Simulation summary

| Crystal | System | Method | Magnitude of the imaginary frequency [cm-1] | Total Hirshfeld charge on the first reactant's atoms [e] |
|---|---|---|---|---|
| transition state of the gas-phase protolysis ScCp3 + HI → ScCp2I + CpH | on the S = 0 spin surface | ωB97X-D3(BJ) | 78 | -0.09 |